Compound  System  Functional  Remark  Trap energy ET − Ev in Al0.25Ga0.75N band-edge reference, vertical transition 0 → +1 [eV]  E(q = +1, geometry of q = 0) − E(q = +1, relaxed geometry) [eV]  Mass-weighted displacement ΔQ between charge states +1 and 0 [amu^½ Å]
interstitial H at the interfaces of SiO2 on both polar surfaces of Al0.25Ga0.75N  a-SiO2, 1.0 Å from interface 1 on metal-polar Al0.25Ga0.75N(0001), 1 O neighbours for q = +1, 1 Ga neighbours for q = -1  hybrid DFT (HSE06)  one site in one model; a metastable level; the H stays a proton, with its electrons on the stack's own atoms; this method missed its lab check; includes rebonding  1.89  1.68  10.8